First-principles data

vdW-DF-cx run on beta-copper iodide (space group No. 164) finished: calculated band gap = 1.57 eV [expt.: CuI (F-43m): band gap 2.95 eV (298 K)]
PBE run on N2 U1 Zr1 (space group No. 166) finished: largest atomic moment = 1.22 μB, magnetisation = 0.00 T, size of the spin polarisation at Fermi level = 0.0 %, lead of parallel spins over the best other order = -3 meV per magnetic atom